Calculated properties

crystal; space group; system; method; remark; result
low-density a-InGaZnO4 (ρ = 5.53 g/cm³); -; Ga atom (bonded to 4 O at 1.80 to 1.89 Å), defect-free, quenched sample 7; DFT (r2SCAN); "such values missed their lab check; a learned potential made the glass"; "⁷¹Ga QCC (C_Q) 19.0 MHz; quadrupole asymmetry parameter η 0.15"
a-InGaZnO (In:Ga:Zn = 5:1:6); -; "O atom (bonded to 2 In, 1 Ga and 1 Zn; 3.23 Å from the defect) at an O vacancy (charge +2; the missing O was bonded to 2 In and 2 Zn; nearest metals Zn at 1.9 Å, In at 2.2 Å, In at 2.3 Å, Zn at 2.6 Å and Ga at 3.2 Å)"; LAK on r²SCAN geometries; "such values missed their lab check; a learned potential made the glass"; ¹⁷O NMR quadrupolar coupling parameter C_Q 2.55 MHz
bare Ru(0001); -; "reaction Hf(NMe2)4 → C8H23HfN4* + H* (by C-H scission; Hf(NMe2)4 = tetrakis(dimethylamido)hafnium) at a full inhibitor layer of ethanol (bound by EtOH → C2H5O* + ½ H2; 5.7 per nm²), 1.57 nm² cell, gas at 10 Pa"; transition-state theory on optB88-vdW//r²SCAN+rVV10; "not checked against measurements; the inhibitors move aside, over an unknown barrier; with estimated vibrations"; "Arrhenius activation energy of the reaction from the adsorbed state at 250 °C 1.59 eV; log10 k_fwd (k_fwd in s⁻¹, adsorbed reactant) at 250 °C -6.7; log10 of the reverse rate constant in s⁻¹ at 250 °C 8.9; log10 of the reactive sticking coefficient at 250 °C -19.0"
reaction Co(CH3CH(CH3)NC(CH2)NCH(CH3)CH3)(iPr-amd)* → Co(iPr-amd)* + CH3CH(CH3)NC(CH2)NCH(CH3)CH3* on Si-terminated CoSi2(111); -; iPr-amd: N,N'-diisopropylacetamidinate; r²SCAN+rVV10//rev-vdW-DF2; this method puts whole depositions too far uphill; ΔrE for separately adsorbed species -1.21 eV
amorphous Al2O3 bearing 7.2 OH groups per square nanometer; -; N atom (bonded to 2 C and Si, and to Al of the surface) of intact adsorbed SiMe2(NMe2)2, coverage 0.90 per nm²; HSE06 ΔSCF on r²SCAN+rVV10 geometries; "not checked against measurements; one small patch, and a learned potential made the glass; the surface is metastable, as it has a lower form"; N 1s XPS chemical shift vs. N bonded to 2 C and one Si in gas-phase BDMADMS 1.50 eV
a free-standing (-111) film of 3 cation layers cut from monoclinic (P21/c) Hf0.5Zr0.5O2; -; Hf and Zr in alternate planes, with 4 H2O taken up on each face per 44 Å² cell; r²SCAN+rVV10; "not checked against measurements; some molecules are loosely bound and turn easily; sensitive to the arrangement of H; the k-mesh can miss a band edge"; electron affinity from the bulk CBM, averaged over both surfaces 1.29 eV
surface reaction MoCl4* + Si* ⟶ MoCl3* + SiCl* on the Mo(110) slab; -; -; RPBE//rev-vdW-DF2; this method puts whole depositions too far uphill; ΔrE for separately adsorbed species 0.51 eV
W (110), bare; -; "SiH2I2 adsorbed on a full inhibitor layer of (dimethylamino)trimethylsilane (bound by SiMe3(NMe2) → SiC5H14N* + ½ H2; 2.0 per nm²), less one molecule per cell,, 1.48 nm² cell"; transition-state theory on r²SCAN+rVV10; "not checked against measurements; with estimated vibrations"; "Arrhenius Ea for molecular desorption at 400 °C 3.52 eV; log10(A_des / s⁻¹) for molecular desorption at 400 °C 17.3; log10[k_des,mol (s⁻¹)] at 250 °C -16.7; log10[k_des,mol (s⁻¹)] at 400 °C -9.1; log10[k_des,mol (s⁻¹)] at 550 °C -4.3"
scission of surface-bound CCHCHCHC into surface-bound CHCHCHC and a carbon adatom on Rh(111); -; -; optB88-vdW//rev-vdW-DF2; the same calculation in rev-vdW-DF2 missed its lab check; energy barrier for the surface reaction from the adsorbed initial state 1.69 eV
hydrogenated a-SiCN containing 39 atom % H (Si36N22C28H54 supercell); -; reaction Si-N + H2S → Si-SH + H-N of one molecule with one Si-N bond, at one 1.79 Å bond picked for a low product, with the attacked Si bonded to 4 N, and the leaving N to 3 Si at angles of 112° and 127° to the bond; r²SCAN on r²SCAN+rVV10 geometries; "barely checked against measurements; the glass is a bond-switching model; probably about 0.2 eV too low, to judge by coupled cluster on molecules"; "relative TS energy ΔETS (w.r.t. the gas-phase reactant and guest-free glass) 4.34 eV; activation energy relative to the molecule's lowest-energy state next to the bond 4.46 eV"
Al–N bond cleavage by aqueous H3PO4 in [Al(OH)3–NH2]⁻ (a cluster model of AlN in alkaline solution); -; 3 further explicit waters, etchant at 1 mol/L, a path on which the metal first binds the new group; r²SCAN-D4/SMD//B3LYP-D4; "this method missed its lab check; the change with temperature is unreliable; the metal has fewer neighbors than in many solids, so may react far more easily than its film; the metal may hold too few waters; ωB97M-V's barriers on metals are below measured ones"; "per-bond log10 TST rate (rate in s⁻¹) for 1 M etchant at T = 80 °C 9.5; per-bond log10 TST rate (rate in s⁻¹) for 1 M etchant at T = 160 °C 10.4"
perovskite SrHfO3:Ca (6 Ca_Sr per 8 f.u.); -; one quasi-random cell, stress-free, space group P21/m, pseudocubic axes a ≤ b ≤ c; DFT (LDA); not checked against measurements; "length of lattice vector a 3.957 angstrom; cell parameter along the b axis 3.964 angstrom; c lattice parameter 3.974 angstrom; V_cell/Z 62.30 Å^3; average bond angle at anions shared by neighboring octahedra 147.3 °; greatest deviation of any interaxial angle from 90° 1.6 °"
Si; -; Zn_Si-Cu_i, charge 0, spin 1/2, about Cs symmetry, nucleus: Si with 4 Si at 2.36 to 2.37 Å, 3.82 Å from the atom with the most spin, mean of 2 alike; PBEsol on HSE06 geometries; -; Voronoi spin population of the atom 0.024 electrons
Ru(0001) (bare) vs. AlN(0001) (top Al sites: 3/4 NH2, 1/4 NH3); -; "initial uptake of tricarbonyl(trimethylenemethane)ruthenium after the inhibitor (dimethylamino)trimethylsilane (100 Pa; a full layer wherever it stays), precursor at 10 Pa"; transition-state theory on r²SCAN+rVV10 (no better than guessing on published processes); "this method missed its lab check on sticking probabilities; first steps on ideal surfaces, not a film's selectivity; this approach missed its lab check on selectivity; uptake on AlN may be too low; uptake on Ru(0001) is rough"; "log10 of the Ru(0001)/AlN uptake rate ratio at 150 °C 5.1; log10 of the Ru(0001)/AlN uptake rate ratio at 250 °C 3.8; log10 of the Ru(0001)/AlN uptake rate ratio at 350 °C 2.9"
α-cristobalite SiO2(101) with 4.9 single silanols per nm²; -; "O atom (in C9H24HfN3O3; bonded to O and C; accepting 2 H bonds from O) of the adsorbed product of the step O-Hf(NEtMe)3* + O3 → O-Hf(NEtMe)2(NMeCHMe-OOOH)* (earlier: Hf(NEtMe)4 binds at O-H and loses NEtMe as HNEtMe), coverage 0.61 per nm²"; r²SCAN ΔSCF on r²SCAN+rVV10 geometries; "its lab check passed, but had no case like this; the product may have lower forms; less sure, as electrons probably drifted into a level that the hole pulls down"; "O 1s XPS peak position on a binding-energy scale zeroed at the adsorbate-free surface's vacuum level and calibrated with one measured line 538.19 eV; ΔEB(O 1s) relative to the substrate line 0.22 eV; final-state contribution to the O 1s core-level shift relative to the substrate peak -1.42 eV"
reaction SiCH3* → CH3* + Si* on Si-terminated ZrSi2(021) (axes c < a < b); -; -; RPBE//rev-vdW-DF2; -; energy barrier for the surface reaction from the adsorbed initial state 1.85 eV
a-InGaZnO (In:Ga:Zn = 5:1:3); -; "In atom (bonded to 5 O; 2.94 Å from the defect) at an O vacancy (charge +2; the missing O was bonded to 3 In; nearest metals In at 2.3 Å, In at 2.6 Å, In at 2.6 Å, Zn at 2.9 Å and In at 2.9 Å)"; DFT (r2SCAN); "not checked against measurements; a learned potential made the glass; without the cell's charged background, about 0.2 eV higher per unit of positive charge; with the core hole its sign may differ"; "ΔEB(In 1s, initial state) with respect to the pristine-film In average 0.07 eV; change in the atom's initial-state In 1s binding energy on introducing the defect 0.15 eV"
β-Si3N4(0001) with 6.0 NH2 and 6.0 NH per nm²; -; "N atom (in C4H15HfN4; bonded to H, N and Hf; accepting an H bond from N) of the adsorbed product of the step N-Hf(NMe2)3* + N2H4 → N-Hf(NMe2)2(NHNH2)* + HNMe2 (earlier: Hf(NMe2)4 binds at N-H and loses NMe2 as HNMe2), coverage 0.67 per nm²"; PBEsol ΔSCF on r²SCAN+rVV10 geometries; "its lab check passed, but had no case like this; the product may have lower forms"; "N 1s XPS peak position on a binding-energy scale zeroed at the adsorbate-free surface's vacuum level and calibrated with one measured line 402.13 eV; ΔEB(N 1s) relative to the substrate line 1.58 eV"
hydrogen-occupied oxygen vacancy (one H) in a-In-Ga-Zn-O, metal atomic ratio In:Ga:Zn = 1:4:1; -; charge +1, with H bonded to Ga at 1.60 Å, Ga at 2.09 Å, and 2.40 Å from the nearest O; DFT (r2SCAN); "a learned potential made the glass; this method's wavenumbers just missed their lab check"; "maximum harmonic vibrational wavenumber of H 1729 cm^-1; Bader charge of H -0.46 e"
monoclinic HfO2; P21/c; Cu on Hf's site, net spin 2 μB at charge -1 and 1 μB at charge -2, in a metastable form at charge -1; HISS; such values missed their lab check; "vertical optical emission energy, conduction band to defect, charge -1 before capture 3.17 eV; E_opt (vertical), electron photoionization to the conduction band from charge -2 6.14 eV"
the reaction HCHO* → CH2* + O* on Ni/Si-terminated NiSi(111); -; -; optB88-vdW//rev-vdW-DF2; not checked against measurements; ΔrE for separately adsorbed species -1.09 eV
WOCl4 + SiI3 → WOCl3 + SiClI3 reaction with all species adsorbed on the Si-terminated (112) surface of the tetragonal phase of WSi2; -; -; optB88-vdW//rev-vdW-DF2; "this method puts whole depositions too far uphill; the surface itself rearranges; an adsorbate has partly split"; ΔrE for separately adsorbed species 0.14 eV
the gas-phase reaction TaCl4(OMe) → TaHCl4 + HCHO; -; -; ωB97M-V//PBE0-D3(BJ); "not checked against measurements; the saddle lies below the separated products"; "enthalpy of activation at 298 K (one step) 212.8 kJ mol⁻¹; single-step Gibbs free energy barrier at 298 K and 1 bar 215 kJ mol⁻¹; single-step Gibbs free energy barrier at 500 K and 1 bar 214 kJ mol⁻¹; single-step Gibbs free energy barrier at 700 K and 1 bar 214 kJ mol⁻¹"
bixbyite In2O3; Ia-3; interstitial H next to interstitial O, charge -1, C3 symmetry, local vibrational mode: the 3rd highest of 5, 2-fold degenerate; DFT (r2SCAN); its lab check passed, but had no case like this; "harmonic frequency ω 720 cm^-1; ω_harm (¹⁶O→¹⁸O at defect O) 715 cm^-1"